Calculations on BiGa₂Mg₅ [I4/mmm] with AM05 (remark: doubtful) yield an electronic density of states near the Fermi level (within about 0.4 eV) of 0.327 states/eV per atom.
Calculations on V_O× in F₈Fe₃H₄O₂ [C2/m] (cell size N_atoms = 34) with DFT-HSE06 (remark: not the ground state) yield an electronic density of states near the Fermi level (within about 0.4 eV) of 0.120 states/eV per atom, a spin polarization ratio near the Fermi energy of -100 %, a net spin magnetic moment per cell of 28 μB and a maximum local spin moment of 4.236 μB.
Calculations on a (110)-oriented surface of AuBi [Fm-3m] (14.4 Å slab) with DFT-HSE06 yield a calculated electronic band gap of 0.00 eV.
Calculations on a (110)-oriented surface of GaInTi₄ [C2/m] (11.4 Å slab) with mTASK yield an electronic density of states near the Fermi level (within about 0.2 eV) of 0.686 states/eV per atom.